Q: What does HSE give for interstitial H near the interface of amorphous HfO2 on amorphous SiO2 (5.5 Å into the amorphous HfO2 from interface 2, bonded to 1 O at charge +2, bonded to 3 Hf at charge -1) (remark: one site in one model)?
A: The net spin moment of the cell at charge -1 is 0.00 μB, the length of the shortest bond formed by the H atom, with Hf, charge state -1 is 2.032 Å and the IAO atomic charge of H for the defect in charge state -1 is -0.26 e.

Task: estimate the HSE result for Ti adsorbed on free-standing monolayer 1T-HfS₂ (remark: such sites, shapes and spins missed their lab check).
Answer: μ_spin, net, at charge +2 2 μB, nearest-neighbor distance of the Ti atom (to S) in the +2 charge state 2.42 Å, Ti height above the top atomic layer in charge state +2 1.27 Å, Bader charge on Ti (q = +2) 1.45 e, μ_spin, net, at charge +1 3 μB and nearest-neighbor distance of the Ti atom (to S) in the +1 charge state 2.38 Å

Q: What does HSE give for an O vacancy near the interface of HfO₂ on SiO₂ on Si(001) (in a-HfO₂, 1.6 Å from interface 2, the first SiO₂–HfO₂ interface, 3-fold Hf-coordinated site) (remark: one site in one model; the defect moves or rebonds away from this site)?
A: The net spin moment of the cell at charge +2 is 0.00 μB and the shortest Hf-Hf distance across the vacancy in charge state +2 is 3.34 Å.

Q: What does HSE give for an O vacancy with added 2 F near the interface of amorphous Al2O3 on amorphous InGaZnO4 (5.1 Å into the amorphous Al2O3 from interface 2) (remark: one site in one model)?
A: The net spin moment of the cell at charge 0 is 0.00 μB.

Task: estimate the HSE result for interstitial H near the interface of Si3N4 on the polar faces of GaN (1.8 Å into the amorphous Si3N4 from interface 2, the N face, (000-1), of GaN against Si3N4, bonded to 1 N at charge +1, bonded to 1 Si at charge -1) (remark: one site in one model; the H stays a proton, with its electrons on the stack's own atoms).
Answer: net spin moment of the cell at charge 0 1 μB, length of the shortest bond formed by the H atom, with N, charge state 0 1.014 Å, IAO atomic charge of H for the defect in charge state 0 0.30 e and maximum on-site spin moment from Hirshfeld partitioning, on Si, charge state 0 0.43 μB

Task: estimate the HSE result for Mg substituting for W in free-standing monolayer 2H-WSe₂ (remark: the spin is unsure; such sites, shapes and spins missed their lab check).
Answer: μ_spin, net, at charge 0 2 μB, μ_spin, net, at charge -1 3 μB and μ_spin, net, at charge -2 2 μB

Q: What does HSE give for V_O with added S near the a-SiO₂/a-InGaZnO₄ interface (distance from interface 1 into the amorphous InGaZnO₄: 0.8 Å) (remark: one site in one model)?
A: The net spin moment of the cell at charge +4 is 0.00 μB, the length of the shortest bond formed by the S atom, with O, charge state +4 is 1.558 Å and the IAO atomic charge of S for the defect in charge state +4 is 0.89 e.

Q: What does HSE give for an O vacancy near the interface of amorphous Al2O3 on amorphous In3GaZn2O8 (3.2 Å into the amorphous Al2O3 from interface 2, at a site bonded to 3 Al) (remark: one site in one model)?
A: The net spin moment of the cell at charge 0 is 0.00 μB and the shortest Al-Al distance across the vacancy in charge state 0 is 2.52 Å.

Q: What does HSE give for near-interfacial oxygen vacancy in the SiO₂/Si(111) system (3.8 Å deep in the a-SiO₂ layer measured from interface 2, bonded to 2 Si) (remark: one site in one model)?
A: The net spin moment of the cell at charge +2 is 0.00 μB and the shortest Si-Si distance across the vacancy in charge state +2 is 5.41 Å.

Task: estimate the HSE result for an adatom of Ru on free-standing monolayer h-BN (remark: such sites, shapes and spins missed their lab check).
Answer: μ_spin, net, at charge +1 3 μB, nearest-neighbor distance of the Ru atom (to N) in the +1 charge state 2.41 Å, Bader charge on Ru (q = +1) 0.71 e, μ_spin, net, at charge 0 2 μB, nearest-neighbor distance of the Ru atom (to B) in the 0 charge state 2.30 Å and Bader charge on Ru (q = 0) 0.22 e

Task: estimate the rev-vdW-DF2 on r2SCAN+rVV10 geometries result for a single H atom on freestanding pristine 1L h-BN (at the transition state for permeation) (remark: bonds of the sheet break open).
Answer: net magnetic moment 1 μB

Task: estimate the HSE result for V_O with added H near the a-Al₂O₃/a-InGaZn₄O₇ interface (distance from interface 1 into the amorphous Al₂O₃: 1.9 Å) (remark: one site in one model).
Answer: net spin moment of the cell at charge +1 0.00 μB, length of the shortest bond formed by the H atom, with Al, charge state +1 1.723 Å and IAO atomic charge of H for the defect in charge state +1 -0.28 e